r²SCAN run on amorphous In-Ga-Zn oxide (In:Ga:Zn = 1:4:1), Ga atom (with a share of the trapped electrons; neighbours O at 1.90, 1.95 and 1.97 Å; nearest metal Ga at 2.46 Å; 1.67 Å from the defect) at an O vacancy (charge 0; the missing O was bonded to 3 Ga; nearest metals Ga at 1.4 Å, Ga at 1.7 Å, Ga at 2.0 Å, Ga at 3.3 Å and Ga at 3.7 Å) (remark: a learned potential made the glass; includes a lasting rearrangement of the glass) finished: increase in s-electron count within the atomic sphere relative to the same atom without the defect = 0.11
rev-vdW-DF2 run on hydroxyl-covered (0001) face of alpha-Al₂O₃ with 15.3 bridged OH groups/nm², band of the rock of CH3 bonded to Al (the higher in wavenumber of 2 such; 2 modes per cell) at the reacting site after the step O-SiMe3* + AlMe3 → O-AlMe2* + SiMe4 (earlier: SiMe3(NMe2) binds at O-H and loses NMe2 as HNMe2), cell area 1.4 nm² (remark: such values missed their lab check in r2SCAN+rVV10; the product may have lower forms) finished: intensity-weighted average harmonic wavenumber = 716 cm^-1
TASK run on a regular Si-Si bond with added 2 H near the interface of Si4O5N2 on Si(001), 0.1 Å into the amorphous Si4O5N2 from interface 2 (remark: one site in one model; one charge is only metastable; the passivant doesn't stay bonded at the defect; the defect moves or rebonds away from this site; the same calculation in HSE06 missed its lab check) finished: Fermi energy relative to the Si VBM at which charge states +2 and 0 are equally stable = -0.58 eV
PBEsol + Landauer transport run on Mn impurity in a Σ3(110) twist boundary of BCC Mo, on Mo sites, solute coverage 4.75 atoms/nm² (remark: the same calculation in r2SCAN missed its lab check on pure metals' clean boundaries; the functionals differ widely on the added resistance; what a magnetic solute adds depends strongly on the functional; may not be converged) finished: solute contribution to the specific grain boundary resistance = 0.096 fΩ m², resistance-area product = 0.837 fΩ m², mean probability of electron backscattering at the interface = 50.1 %, ballistic Landauer conductance per unit area = 0.5979 ×10¹⁵ S/m²
r²SCAN run on a-InGaZnO (In:Ga:Zn = 4:1:1), 10 non-hydroxyl O atoms (those within 4 Å of the defect) at interstitial H (charge +1; as a hydroxyl; nearest metals In at 2.5 Å, In at 2.6 Å, In at 2.6 Å, In at 2.7 Å and Ga at 2.8 Å) (remark: not checked against measurements; a learned potential made the glass; without the cell's charged background, about 0.2 eV higher per unit of positive charge) finished: average initial-state O 1s BE shift vs. the same atoms in the defect-free cell = 0.06 eV
r²SCAN+rVV10//rev-vdW-DF2 run on reaction Ru(CH2CHCH2)2(cod)* → Ru(CH2CHCH2)(CH2CCH2)(cod)* + H* on Ru(0001) precovered with 7.5 O per nm², 1.59 nm² cell, cod: 1,5-cyclooctadiene (remark: the same calculation in rev-vdW-DF2 missed its lab check on clean surfaces' barriers; any barrier to entering the layer is left out) finished: transition-state energy relative to the gas-phase reactant = -0.89 eV
HSE06-D3(BJ)//r²SCAN+rVV10 run on fluorinated rutile SnO₂(110) surface with F coverage of 9.3 nm⁻², reaction Sn* + 4 F* + 3 Al(CH3)3(g) → Sn vacancy + SnF(CH3)3(g) + 3 AlF(CH3)2(g) at a top Sn atom (originally bonded to 5 O and 1 F), 1.29 nm² surface cell (remark: r2SCAN+rVV10 missed its lab check on which materials etch; sensitive to the slab's thickness) finished: overall reaction energy per atom removed = 1.30 eV
r²SCAN with HSE06 band edges run on zinc-blende ZnS (F-43m), interstitial As (remark: a lower state may be missing; a further charge may be stable; the guest may have taken a host atom's site) finished: highest stable defect charge state = 3 e
r²SCAN run on tetragonal W₂N (I4₁/amd), self-supporting film (orientation (101), thickness 1.13 nm), T = 300 K, J ∥ [010], thickness 18 atomic layers, W outermost on both faces, cuts 0.94 Å above the N/W layer beneath, resolved by atomic-sphere projection weights (remark: magnetic here, unlike the bulk, perhaps spuriously; functionals differ widely on its moments) finished: fraction of the ballistic conductance carried by layer 1 from the top (W) = 10.7 %, fraction of the ballistic conductance carried by layer 2 from the top (W) = 5.2 %, fraction of the ballistic conductance carried by layer 3 from the top (N) = 2.3 %, fraction of the ballistic conductance carried by layer 4 from the top (N) = 1.0 %, fraction of the ballistic conductance carried by layer 5 from the top (W) = 6.7 %, fraction of the ballistic conductance carried by layer 6 from the top (W) = 7.7 %
harmonic transition-state theory on r²SCAN+rVV10//rev-vdW-DF2 run on elementary step CH₃N(CH₃)CH₂CHN(CH₃)CH₃* → CH₃N(CH₃)CH₂CH* + N(CH₃)₂* over (Ni,Si)-terminated NiSi(010) indexed with b < a < c (remark: the same calculation in rev-vdW-DF2 missed its lab check on barriers) finished: log10(k_1/s⁻¹), forward step, T = 200 °C = 5.9, log10(k_1/s⁻¹), forward step, T = 300 °C = 7.3, log10(k_1/s⁻¹), forward step, T = 400 °C = 8.3, log10 of the backward rate constant in site⁻¹ s⁻¹ at 300 °C and unit coverages = -1.4
r²SCAN ΔSCF on r²SCAN+rVV10 geometries run on bare (110) surface of rutile TiO₂, N atom (in C6H18HfN3; bonded to 2 C and Hf, and to Ti of the surface; one of 2 alike) of reacted Hf(NMe2)4 (split into C6H18HfN3 (on O and Ti) and C2H6N (on Ti)), 0.87 nm⁻² coverage (remark: not checked against measurements; other products may be lower) finished: shift of the nitrogen 1s binding energy from that of nitrogen bonded to 2 C and one Hf in tetrakis(dimethylamino)hafnium vapour = 0.95 eV, initial-state N 1s binding energy shift (vs. N bound to 2 C and Hf in gaseous TDMAH) = 2.43 eV, core-hole screening contribution to the N 1s core-level shift with respect to N bound to 2 C and Hf in gas-phase TDMAH = -1.48 eV
ωB97M-V//ωB97X-D3(BJ) run on gaseous Ti(OMe)4(OMe2), name: (dimethyl ether)tetramethoxotitanium (remark: not checked against measurements) finished: first vertical ionization energy = 9.30 eV, AIE = 8.14 eV, electron affinity E(optimized neutral) − E(optimized anion) = 0.51 eV, first VDE of the corresponding monoanion = 1.25 eV